Calculations on the recoil ejection of HfCl from the surface of reconstructed bare monoclinic HfO2(001) with 2.8 nm⁻² of O sites then each taken by 2 Cl (kick along the outward normal to the group HfCl as a whole with ligands that it shared with its neighbours, which has 4 Hf-O, 1 Hf-Cl and 1 Cl-Hf bonds to the surface and whose Hf lies 3.39 Å below the highest atom, 1.06 nm² cell at 0 K) with r2SCAN meta-GGA (remark: not checked against measurements) yield a frozen-atom removal energy (to take neutral HfCl far away with every atom frozen) of 20.96 eV.
With RPBE on r2SCAN geometries, we obtain for the recoil ejection of SiH2 from the surface of Si0.5Ge0.5(100)-(2×1), with one H on each dimer atom, then modified (added HF: 2.4 per nm²) (kick along the outward normal to the group SiH2 as a whole, which has 2 Si-Ge bonds to the surface and whose Si lies 2.95 Å below the highest atom, 1.22 nm² cell at 0 K) (remark: not checked against measurements) a frozen-atom removal energy (to take neutral SiH2 far away with every atom frozen) of 3.92 eV.
Calculations on the recoil ejection of Si from the surface of NH2 + H on Si(100)-(2×1), one each per dimer, NH2 same-side along the row (kick along the outward normal to the Si atom, which has 4 Si-Si bonds to the surface and lies 3.49 Å below the highest atom, 1.18 nm² cell at 0 K) with r2SCAN meta-GGA (remark: this method missed its lab check on differences between elements' cohesive energies) yield a frozen-atom removal energy (to take neutral Si far away with every atom frozen) of 8.92 eV.
Calculations on the recoil ejection of Al from the surface of initially bare Al(111), then modified (added O: 1.2 per nm²) (kick along the outward normal to the Al atom, which has 9 Al-Al and 1 Al-O bonds to the surface and lies 0.76 Å below the highest atom, 0.83 nm² cell at 0 K) with RPBE on r2SCAN geometries (remark: the same calculation in r2SCAN missed its lab check on differences between elements' cohesive energies) yield a frozen-atom removal energy (to take neutral Al far away with every atom frozen) of 4.17 eV.
With RPBE on r2SCAN geometries, we obtain for the recoil ejection of AlCl from the surface of a-Al2O3 with OH (reconstructed) + 0.9 HCl nm⁻² (kick along the outward normal to the group fragment of 1 Al and 1 Cl as a whole, which has 4 Al-O bonds to the surface and whose Al lies 2.50 Å below the highest atom, 1.11 nm² cell at 0 K) (remark: not checked against measurements; a learned potential made the glass) a frozen-atom removal energy (to take neutral fragment of 1 Al and 1 Cl far away with every atom frozen) of 10.55 eV.
With r2SCAN+rVV10 on r2SCAN geometries, we obtain for the recoil ejection of Ti from the surface of bare TiN(100) modified by 2:1 O-for-N replacement (5.6/nm²) (kick along the outward normal to the Ti atom, which has 1 Ti-N and 4 Ti-O bonds to the surface and is outermost, 0.71 nm² cell at 0 K) (remark: not checked against measurements; the free atom's calculated spin isn't the real one's) a frozen-atom removal energy (to take neutral Ti far away with every atom frozen) of 15.57 eV.
With r2SCAN+rVV10 on r2SCAN geometries, we obtain for the recoil ejection of Ru from the surface of surface obtained by adding 4.0 O atoms per nm² to bare Ru(0001) (kick along the outward normal to the Ru atom, which has 9 Ru-Ru and 1 Ru-O bonds to the surface and lies 1.13 Å below the highest atom, 0.76 nm² cell at 0 K) (remark: the same calculation in r2SCAN missed its lab check on differences between elements' cohesive energies) a frozen-atom removal energy (to take neutral Ru far away with every atom frozen) of 9.11 eV.
With r2SCAN meta-GGA, we obtain for the recoil ejection of O from the surface of fluorinated MgO(111), with 13.1 bridging F per nm² (kick along the outward normal to the O atom, which has 6 O-Mg bonds to the surface and lies 2.18 Å below the highest atom, 0.91 nm² cell at 0 K) (remark: not checked against measurements) a frozen-atom removal energy (to take neutral O far away with every atom frozen) of 10.26 eV.
Calculations on the recoil ejection of Cu from the surface of surface obtained by adding 16.7 Cl atoms per nm² to bare Cu(110) (kick along the outward normal to the Cu atom, which has 2 Cu-Cu and 4 Cu-Cl bonds to the surface and lies 1.65 Å below the highest atom, 0.72 nm² cell at 0 K) with RPBE on r2SCAN geometries (remark: the same calculation in r2SCAN missed its lab check on differences between elements' cohesive energies) yield a frozen-atom removal energy (to take neutral Cu far away with every atom frozen) of 3.08 eV.
Calculations on the recoil ejection of Cl from the surface of rearranged form of amorphous SiO2 with free OH, then modified (added HCl: 0.7 per nm²) (kick along the outward normal to the Cl atom, which has 1 Cl-Si bond to the surface and lies 0.33 Å below the highest atom, 1.45 nm² cell at 0 K) with PBEsol on r2SCAN geometries (remark: not checked against measurements; a learned potential made the glass) yield a frozen-atom removal energy (to take neutral Cl far away with every atom frozen) of 5.28 eV.
Calculations on the recoil ejection of H from the surface of surface obtained by adding 21.5 H atoms per nm² to bare Mo(110) (kick along the outward normal to the H atom, which has 2 H-Mo bonds to the surface and is outermost, 0.84 nm² cell at 0 K) with r2SCAN+rVV10 on r2SCAN geometries (remark: the same calculation in r2SCAN missed its lab check on differences between elements' cohesive energies) yield a frozen-atom removal energy (to take neutral H far away with every atom frozen) of 2.68 eV.
Calculations on the recoil ejection of H from the surface of 4H-SiC(0001), with one OH on each top Si atom (kick along the outward normal to the H atom, which has 1 H-O bond to the surface and is outermost, 0.98 nm² cell at 0 K) with r2SCAN+rVV10 on r2SCAN geometries (remark: not checked against measurements) yield a frozen-atom removal energy (to take neutral H far away with every atom frozen) of 5.37 eV.
Calculations on the recoil ejection of GeH from the surface of H-terminated Ge(100)-(2×1) (one H per dimer atom) (kick along the outward normal to the group GeH as a whole, which has 3 Ge-Ge bonds to the surface and whose Ge lies 1.45 Å below the highest atom, 1.28 nm² cell at 0 K) with r2SCAN meta-GGA (remark: this method missed its lab check on differences between elements' cohesive energies) yield a frozen-atom removal energy (to take neutral GeH far away with every atom frozen) of 5.84 eV.
With r2SCAN meta-GGA, we obtain for the recoil ejection of Cl from the surface of clean amorphous InGaZnO4 after addition of HCl at 1.7 nm⁻² (kick along the outward normal to the Cl atom, which has 1 Cl-Ga bond to the surface and lies 0.61 Å below the highest atom, 1.16 nm² cell at 0 K) (remark: not checked against measurements; a learned potential made the glass) a frozen-atom removal energy (to take neutral Cl far away with every atom frozen) of 4.35 eV.
Calculations on the recoil ejection of ZrCl from the surface of monoclinic ZrO2(-111), starting from the bare surface, with 2 Cl put in place of O at 3.0 per nm² (kick along the outward normal to the group ZrCl as a whole with ligands that it shared with its neighbours, which has 4 Zr-O, 1 Zr-Cl and 1 Cl-Zr bonds to the surface and whose Zr lies 2.35 Å below the highest atom, 1.33 nm² cell at 0 K) with r2SCAN+rVV10 on r2SCAN geometries (remark: not checked against measurements) yield a frozen-atom removal energy (to take neutral ZrCl far away with every atom frozen) of 19.27 eV.
With r2SCAN+rVV10 on r2SCAN geometries, we obtain for the recoil ejection of N from the surface of bare tetragonal W2N(001), of the β-Mo2N type (kick along the outward normal to the N atom, which has 5 N-W bonds to the surface and is outermost, 1.46 nm² cell at 0 K) (remark: not checked against measurements) a frozen-atom removal energy (to take neutral N far away with every atom frozen) of 8.29 eV.